First-principles data

Task: estimate the DFT (r2SCAN) result for Va<sub>Cu</sub><sup>×</sup> in theta-CuGa<sub>2</sub> in P4/mmm (Cu-rich conditions).
Answer: formation energy 0.47 eV

Task: estimate the r2SCAN+rVV10 result for Va<sub>Al</sub><sup>×</sup> in ordered Ga<sub>0.8</sub>Al<sub>0.2</sub>Sb in R3m (Al-rich conditions).
Answer: formation energy 2.47 eV